Computed values

When the recoil ejection of H from the surface of H-passivated Si(110) (initially one H per top-layer Si) with HCl added at a coverage of 3.2 nm⁻² (kick along the outward normal to the H atom, which has 1 H-Si bond to the surface and lies 0.97 Å below the highest atom, 1.25 nm² cell at 0 K, one trajectory after a recoil of 4.168 eV) is calculated with r²SCAN molecular dynamics, the restoring force on the hydrogen atom at t = 1.95 fs is 2.11 eV/Å, the restoring force on the hydrogen atom at t = 4.18 fs is 3.00 eV/Å, the restoring force on the hydrogen atom at t = 7.2 fs is 1.78 eV/Å, the restoring force on the hydrogen atom at t = 11.71 fs is 0.61 eV/Å, the restoring force on the hydrogen atom at t = 19.15 fs is 0.13 eV/Å and the restoring force on the hydrogen atom at t = 29.19 fs is 0.04 eV/Å.